Compound	Symmetry	Case	Method	Remark	me* [m0]	expt.
ordered Hf0.8Zr0.2S2	No. 12	[010]–[001] shear strain: +4.5%	rev-vdW-DF2	doubtful	0.52	-
C2H6N10O2	No. 2	-	HSE06+D3	doubtful: two programs disagree under rVV10	2.89	-
HfTiNi2Si2	R3m	-1% biaxial strain in the (0001) plane	TM	-	0.74	-
CsAuSe2	No. 127	under 0.5 GPa pressure	HSE06	-	0.52	-
AgAlS2	No. 33	under uniaxial strain of -1.5% in the [001] direction	PBEsol	-	0.21	-
PbTaNbO6	No. 2	P-1 ordering, 67% unlike pairs	PBEsol	doubtful: it relaxed to a cell whose proportions differ from the given one's by over 8%	0.98	-
XeC2O4F2	C2/m	-4.5% biaxial strain in the (100) plane, other dimensions held	r²SCAN+D3(BJ)	-	1.95	-
Li7TaO6	No. 146	under biaxial strain of -0.5% in the (10-10) plane	HSE06	doubtful	2.41	-
C24H15F6O8NS8	No. 2	-	r²SCAN+D3(BJ)	-	3.72	-
ordered GaP0.2As0.6Sb0.2	No. 44	-	r²SCAN+rVV10	-	0.07	-
rock-salt SrO	-	under biaxial strain of +1% in the (110) plane	optB86b-vdW	doubtful	0.52	unstrained SrO (Fm-3m): electron mass = 0.77 m_e (polaron, Hall mobility)
hemusite (Cu6SnMoS8)	-	[110]–[001] shear strain: +3.6%	SG4	-	0.18	-
RbNaBa2P2	P-4m2	-	AM05	-	0.27	-
ZnAs2Te	No. 160	-	HSE06+D3(BJ)	-	0.31	-
CuAlTe2	No. 122	under uniaxial strain of -1.5% in the [001] direction	GLLB-SC	-	0.13	-
C4H5F2NO2	No. 14	-	HSE06+D3(BJ)	-	2.38	-